{"formula": "B2 NiMn", "case": "uniaxial strain ε = +3% along [001]", "xc": "rMS-RPBEl", "DOS near E_F (about ±0.2 eV) [states/eV per atom]": 0.477, "⟨v_F⟩ [10⁵ m/s]": 4.590, "spin polarization near E_F [%]": -27.50, "largest single-site spin moment (m_max) [Bohr magnetons]": 3.745, "energy difference ΔE with respect to the unstrained lattice [meV per atom]": -2.613, "σ (uniaxial, tension positive) [GPa]": -0.984}
{"formula": "TaHfWMo", "sg": "P4mm", "xc": "LDA", "DOS near E_F (about ±0.2 eV) [states/eV per atom]": 1.107, "⟨v_F⟩ [10⁵ m/s]": 5.046}
{"formula": "YPt5Te", "sg": "P4/mmm", "xc": "PBEsol", "DOS near E_F (about ±0.2 eV) [states/eV per atom]": 0.452, "shear modulus (VRH average) [GPa]": 44.60, "E_Hill [GPa]": 123.2, "second-order elastic constant C11 [GPa]": 220.4, "second-order elastic constant C12 [GPa]": 163.8, "second-order elastic constant C13 [GPa]": 145.2}
{"formula": "Sr2Cu", "sg": "Fm-3m", "case": "on the lattice of Sr2Rh", "xc": "rev-vdW-DF2", "remark": "doubtful: the average over energy may be far from the value at the Fermi level itself, and can even change the other way", "DOS near E_F (about ±0.2 eV) [states/eV per atom]": 1.051}
{"formula": "CdPbSb2", "sg": "I-42d", "xc": "r2SCAN", "DOS near E_F (about ±0.2 eV) [states/eV per atom]": 0.075}
{"formula": "YHf2B6", "sg": "P6/mmm", "xc": "PBEsol", "DOS near E_F (about ±0.2 eV) [states/eV per atom]": 0.153, "shear modulus (VRH average) [GPa]": 226.9, "E_Hill [GPa]": 513.4, "second-order elastic constant C11 [GPa]": 549.0, "second-order elastic constant C12 [GPa]": 51.35, "second-order elastic constant C13 [GPa]": 114.6}
{"formula": "NiAu4Ag", "sg": "P4/mmm", "case": "shear strain of +3% between the [100] and [001] directions", "xc": "HSE06", "DOS near E_F (about ±0.2 eV) [states/eV per atom]": 0.314, "energy difference ΔE with respect to the unstrained lattice [meV per atom]": 1.353, "τ [GPa]": 1.202}
{"formula": "RbRaF6", "sg": "Pm-3", "case": "+1% uniaxial strain along [001]", "xc": "mBEEF", "DOS near E_F (about ±0.2 eV) [states/eV per atom]": 1.400}
{"formula": "MgTi2Zn", "sg": "P4mm", "xc": "WC", "DOS near E_F (about ±0.2 eV) [states/eV per atom]": 0.952, "⟨v_F⟩ [10⁵ m/s]": 2.463}
{"formula": "AgSb3", "sg": "R-3m", "xc": "PBEsol", "DOS near E_F (about ±0.2 eV) [states/eV per atom]": 0.491, "⟨v_F⟩ [10⁵ m/s]": 10.31}
{"formula": "Mo4IrPt3", "sg": "Amm2", "xc": "HSE03+SOC", "DOS near E_F (about ±0.2 eV) [states/eV per atom]": 0.461}
{"formula": "NbTaW2Si2", "sg": "Fmm2", "case": "using the HfTaW2Si2 cell parameters", "xc": "HSE06", "DOS near E_F (about ±0.2 eV) [states/eV per atom]": 0.560}
{"formula": "RuRhPtAl3", "sg": "Amm2", "case": "biaxial ε_∥ = -1.5%, (001) plane", "xc": "PBEsol", "DOS near E_F (about ±0.2 eV) [states/eV per atom]": 0.208, "energy difference ΔE with respect to the unstrained lattice [meV per atom]": 7.497, "average of the two in-plane principal stresses (tension taken as positive) [GPa]": -6.172}
{"formula": "ZrMn2", "sg": "I4/mmm", "xc": "HSE06", "DOS near E_F (about ±0.2 eV) [states/eV per atom]": 0.776, "⟨v_F⟩ [10⁵ m/s]": 3.733}
{"formula": "VSe2", "sg": "R3m", "case": "at 3 GPa", "xc": "r2SCAN+D3(BJ)", "DOS near E_F (about ±0.2 eV) [states/eV per atom]": 0.205, "⟨v_F⟩ [10⁵ m/s]": 1.696, "spin polarization near E_F [%]": -51.92, "largest single-site spin moment (m_max) [Bohr magnetons]": 1.053}
{"formula": "LaCuO3", "sg": "R-3c", "case": "+2.4% uniaxial strain along [0001]", "xc": "HSE06", "DOS near E_F (about ±0.2 eV) [states/eV per atom]": 0.203}
{"formula": "Ti4ZnAlN2", "sg": "P-6m2", "xc": "rVV10", "DOS near E_F (about ±0.2 eV) [states/eV per atom]": 0.441}
{"formula": "TaWMo2N4", "sg": "Pmm2", "xc": "AM05", "DOS near E_F (about ±0.2 eV) [states/eV per atom]": 0.473}
{"formula": "Sc3Ni2Zn", "sg": "P4/mmm", "case": "biaxial ε_∥ = +1.2%, (100) plane", "xc": "WC", "DOS near E_F (about ±0.2 eV) [states/eV per atom]": 0.691}
{"formula": "Ti5Pt3", "sg": "P-4m2", "xc": "vdW-DF", "DOS near E_F (about ±0.2 eV) [states/eV per atom]": 0.774}
{"formula": "ZrHf3CN3", "sg": "Amm2", "xc": "LDA", "DOS near E_F (about ±0.2 eV) [states/eV per atom]": 0.266}
{"formula": "FeCo4Mn", "sg": "P6/mmm", "case": "uniaxial strain ε = +2.4% along [0001]", "xc": "OFR2", "remark": "doubtful", "DOS near E_F (about ±0.2 eV) [states/eV per atom]": 0.858, "spin polarization near E_F [%]": -46.29, "largest single-site spin moment (m_max) [Bohr magnetons]": 3.300}
{"formula": "Sc3AlSi2", "sg": "Immm", "case": "shear strain of +3.38% between the [100] and [010] directions", "xc": "r2SCAN", "DOS near E_F (about ±0.2 eV) [states/eV per atom]": 0.549, "energy difference ΔE with respect to the unstrained lattice [meV per atom]": 7.015, "τ [GPa]": 3.543}
{"formula": "In2Al2N3As", "sg": "Cm", "xc": "LDA", "DOS near E_F (about ±0.2 eV) [states/eV per atom]": 0.069}